First-principles data

Calculations on the band of the antisymmetric C-H stretch of CH2 bonded to C and N (2 modes per cell) at the reacting site after the step O-H* + Hf(NEtMe)4 → O-Hf(NEtMe)3* + HNEtMe on Ge(100)-(2×1) with coadsorbed OH and H (one pair per dimer, all OH along one edge of the dimer row) (cell covering 1.3 square nanometres) with DFT (PBEsol) (remark: not checked against measurements; the product may have lower forms; rough, from few k-points) yield an infrared intensity (per cell, summed over both in-plane directions) of 58 km/mol.